The Be_Ga–V_As pair in gallium arsenide (charge -1, spin 1/2, about Cs symmetry, nucleus: As with 4 Ga at 2.45 to 2.49 Å, 2.49 Å from the atom with the most spin) was studied in DFT-HSE06 (remark: this charge is never the stable one), where its ⁷⁵As nuclear quadrupole coupling constant equals 22.3 MHz, its quadrupolar asymmetry parameter ηQ equals 0.56, its net spin within the atom's Voronoi cell equals 0.057 electrons, its PAW-sphere s spin population of the atom equals 0.006 electrons, its Np↑ − Np↓ in the atom's PAW sphere equals 0.022 electrons and its Nd↑ − Nd↓ in the atom's PAW sphere equals 0.002 electrons.